Calculated properties

Formula & Symmetry & Case & Functional & Remark & Result \\
\hline
tungsten semicarbide & P-31m & Hf$_\text{W}$ center, chemical potentials bounded by the elemental phases or spontaneous vacancy formation, competing compounds not considered & RPBE on r2SCAN geometries & not checked against measurements & solution energy of Hf under W-rich conditions, relative to bulk Hf -1.35 eV; solution energy of Hf under C-rich conditions, relative to bulk Hf -1.40 eV \\
niobium disilicide & P6$_{2}$22 & substitutional vanadium impurity at the Si site, chemical potentials bounded by the elemental phases or spontaneous vacancy formation, competing compounds not considered & DFT (r2SCAN) & not checked against measurements & solution energy of V under Nb-rich conditions, relative to bulk V 0.69 eV; solution energy of V under Si-rich conditions, relative to bulk V 1.50 eV \\
hafnium mononitride & Fm-3m & bound P–vacancy pair, with the vacancy on the N site,, P neighboring 6 Hf, incl. N vacancy formation, μ_P from P2(g), μ_N from pure N & RPBE on rescaled r2SCAN geometries & not checked against measurements & solution energy without ZPE correction 2.30 eV; energy of solution corrected for zero-point vibrations using r2SCAN frequencies 2.37 eV \\
tungsten carbide & P-6m2 & La$_\text{W}$ center, chemical potentials bounded by the elemental phases or spontaneous vacancy formation, competing compounds not considered & PBEsol on r2SCAN geometries & not checked against measurements; may not be converged with the cell's size & solution energy of La under W-rich conditions, relative to bulk La 6.83 eV; solution energy of La under C-rich conditions, relative to bulk La 6.33 eV \\
niobium trialuminide & I4/mmm & bound B–vacancy pair, with the vacancy on the Al site,, lowest of the inequivalent Al sites, B coordinated by 4 Nb and 8 Al, vacancy formation included, B referenced to α-rhombohedral B, removed Al referenced to the pure element & r2SCAN+rVV10 on rescaled r2SCAN geometries & not checked against measurements & solution energy without ZPE correction 1.92 eV \\
TiAlN$_{2}$ & I4$_{1}$/amd & Mg$_\text{Ti}$ center, atomically ordered alloy & RPBE on r2SCAN geometries & not checked against measurements & heat of solution of magnesium (references: bulk Mg and bulk Ti) 0.93 eV \\
iridium monosilicide & Pnma & bound I–vacancy pair, with the vacancy on the Ir site,, I coordination: 6 Si + 4 Ir, incl. E$_{f}$ of the Ir vacancy, μ_I from I2(g), μ_Ir from elemental Ir & RPBE on rescaled r2SCAN geometries & not checked against measurements & solution energy without ZPE correction 5.43 eV; energy of solution corrected for zero-point vibrations using r2SCAN frequencies 5.45 eV \\
titanium monosilicide & Pnma & La$_\text{Ti}$ center, chemical potentials bounded by the elemental phases or spontaneous vacancy formation, competing compounds not considered & RPBE on r2SCAN geometries & not checked against measurements & solution energy of La under Ti-rich conditions, relative to bulk La 2.91 eV; solution energy of La under Si-rich conditions, relative to bulk La 1.43 eV \\